First-principles data

When an In atom (with a share of the trapped electrons; neighbours O at 2.10, 2.16, 2.25 and 2.26 Å; nearest metal Ga at 2.63 Å; 1.86 Å from the defect) at an O vacancy (charge 0; the missing O was bonded to 2 In and 1 Ga; nearest metals Ga at 1.7 Å, In at 1.9 Å, In at 2.7 Å, In at 3.5 Å and In at 3.6 Å) in amorphous InGaZnO₄ (a-InGaZnO₄) is calculated with LAK ΔSCF on r2SCAN geometries (remark: not checked against measurements; a learned potential made the glass), the core-level In 3d binding-energy shift (relative to its element's mean in the defect-free film) is -0.62 eV.